When a freestanding 1.45 nm (111) film of Cu (Fm-3m, cubic) (7 monolayers) is calculated with r²SCAN (remark: not checked against measurements), the E − E<sub>bulk</sub> per atom at 0 K is 0.152 eV/atom and the excess energy normalized by the nominal surface area at 0 K is 1.54 J m⁻².
When a freestanding 2.83 nm (110) film of Al<sub>2</sub>Cu (I4/mcm, tetragonal) (atomic layers: 27, termination: Al on Cu (both surfaces), as-cut outer layer spacing: 0.77 Å) is calculated with RPBE on rescaled r2SCAN geometries (remark: not checked against measurements), the E − E<sub>bulk</sub> per atom (0 K, μ of excess atoms set to that of metallic Cu) is 0.054 eV/atom and the surface energy per nominal area at 0 K (excess atoms referenced to Cu metal) is 0.81 J m⁻².
When a free-standing [111] nanowire (d = 0.45 nm) of Al (Fm-3m, cubic) (7 atoms per period) is calculated with PBEsol on rescaled r2SCAN geometries (remark: not checked against measurements), the E − E<sub>bulk</sub> per atom at 0 K is 1.185 eV/atom and the excess energy normalized by the nominal surface area at 0 K is 1.33 J m⁻².
When a freestanding 0.72 nm (010) film of PtSi (Pnma, orthorhombic) (4 monolayers) is calculated with r²SCAN (remark: not checked against measurements), the E − E<sub>bulk</sub> per atom at 0 K is 0.410 eV/atom and the excess energy normalized by the nominal surface area at 0 K is 1.57 J m⁻².
When a free-standing 1.33 nm diameter [111] nanowire of RuAl (Pm-3m) (54 atoms per repeat, as Al27Ru27) is calculated with RPBE on rescaled r2SCAN geometries (remark: not checked against measurements), the E − E<sub>bulk</sub> per atom at 0 K is 0.572 eV/atom and the excess energy normalized by the nominal surface area at 0 K is 2.24 J m⁻².
We ran RPBE on rescaled r2SCAN geometries on a free-standing [100] nanowire (d = 0.78 nm) of CoSi (P2<sub>1</sub>3, cubic) (modeled as a periodic Co<sub>10</sub>Si<sub>10</sub> cell of 20 atoms) (remark: not checked against measurements) and found that its E − E<sub>bulk</sub> per atom at 0 K is 0.686 eV/atom and its excess energy normalized by the nominal surface area at 0 K is 1.98 J m⁻².
When a free-standing 0.95 nm diameter [001] nanowire of TiAl (P4/mmm) (indices of the four-atom cell, 18 atoms per repeat, as Al9Ti9) is calculated with r²SCAN (remark: not checked against measurements; magnetic here, unlike the bulk, perhaps spuriously), the E − E<sub>bulk</sub> per atom at 0 K is 0.865 eV/atom and the excess energy normalized by the nominal surface area at 0 K is 2.05 J m⁻².
We ran r²SCAN on a freestanding 1.1 nm (111) film of Rh (Fm-3m, cubic) (5 monolayers) (remark: not checked against measurements; magnetic here, unlike the bulk, perhaps spuriously) and found that its E − E<sub>bulk</sub> per atom at 0 K is 0.347 eV/atom and its excess energy normalized by the nominal surface area at 0 K is 2.22 J m⁻².
When a free-standing [100] nanowire (d = 0.95 nm) of TiSi<sub>2</sub> (Fddd, orthorhombic) (bulk lattice parameters ordered a < b < c, periodic unit Ti<sub>8</sub>Si<sub>16</sub> with 24 atoms) is calculated with RPBE on rescaled r2SCAN geometries (remark: not checked against measurements; partly reconstructed from the ideal cut), the E − E<sub>bulk</sub> per atom at 0 K is 0.637 eV/atom and the excess energy normalized by the nominal surface area at 0 K is 1.69 J m⁻².
We ran RPBE on rescaled r2SCAN geometries on a free-standing 0.57 nm diameter [100] nanowire of Au (Fm-3m) (6 atoms per repeat) (remark: not checked against measurements; partly reconstructed from the ideal cut) and found that its E − E<sub>bulk</sub> per atom at 0 K is 0.586 eV/atom and its excess energy normalized by the nominal surface area at 0 K is 0.74 J m⁻².
We ran r²SCAN on a freestanding 0.71 nm (0001) film of WC (P-6m2, hexagonal) (5-layer slab, W-terminated on both sides) (remark: not checked against measurements) and found that its E − E<sub>bulk</sub> per atom (0 K, μ of excess atoms set to that of metallic W) is 0.661 eV/atom and its surface energy per nominal area at 0 K (excess atoms referenced to W metal) is 3.59 J m⁻².
When a freestanding 0.45 nm (110) film of Mo (Im-3m, cubic) (2 monolayers) is calculated with RPBE on rescaled r2SCAN geometries (remark: not checked against measurements), the E − E<sub>bulk</sub> per atom at 0 K is 1.117 eV/atom and the excess energy normalized by the nominal surface area at 0 K is 2.51 J m⁻².
When a free-standing 0.85 nm thick (110) film of IrAl (Pm-3m) (4 atomic layers) is calculated with r²SCAN (remark: not checked against measurements), the E − E<sub>bulk</sub> per atom at 0 K is 0.421 eV/atom and the excess energy normalized by the nominal surface area at 0 K is 2.13 J m⁻².
When a free-standing [110] nanowire (d = 0.44 nm) of RhSi (P2<sub>1</sub>3, cubic) (modeled as a periodic Rh<sub>4</sub>Si<sub>4</sub> cell of 8 atoms) is calculated with PBEsol on rescaled r2SCAN geometries (remark: not checked against measurements; partly reconstructed from the ideal cut), the E − E<sub>bulk</sub> per atom at 0 K is 1.615 eV/atom and the excess energy normalized by the nominal surface area at 0 K is 2.25 J m⁻².
When a free-standing [2-1-10] nanowire (d = 0.96 nm) of Os (P6<sub>3</sub>/mmc, hexagonal) (14 atoms per period) is calculated with RPBE on rescaled r2SCAN geometries (remark: not checked against measurements), the E − E<sub>bulk</sub> per atom at 0 K is 1.242 eV/atom and the excess energy normalized by the nominal surface area at 0 K is 3.33 J m⁻².
When a free-standing 0.84 nm thick (10-10) film of MoP (P-6m2) (6 atomic layers, unlike faces with the top one P-terminated) is calculated with RPBE on rescaled r2SCAN geometries (remark: not checked against measurements), the E − E<sub>bulk</sub> per atom at 0 K is 0.425 eV/atom and the excess energy normalized by the nominal surface area at 0 K is 1.96 J m⁻².